Computed values

| compound | space group | case | functional | result |
|---|---|---|---|---|
| FeIr3 | Pm-3m | Pb_{Fe} center, 1 of 8 replaced | HSE06 | density of states within about 0.4 eV of the Fermi level 0.659 states/eV per atom; spin polarisation near the Fermi level 8.49 %; net spin moment of the cell 28.66 μB; largest spin moment on one atom 3.685 μB |
| Y4Ga3Al | Pmm2 | - | OFR2 | density of states within about 0.4 eV of the Fermi level 0.774 states/eV per atom |